First-principles data

Task: estimate the PBEsol ΔSCF on r²SCAN+rVV10 geometries result for a Ta atom (bonded to 5 F and H) of intact adsorbed TaF5 on hydrogen-passivated Si(111) surface with one H per outermost Si atom (coverage 0.87 per nm²) (remark: not checked against measurements; less sure, as electrons probably drifted into a level that the hole pulls down; less sure for a transition metal in a compound).
Answer: E$_{B}$(Ta 4f7/2) − E$_{B}$(Ta 4f7/2 of Ta bonded to 5 F in gas-phase TaF$_{5}$) -2.69 eV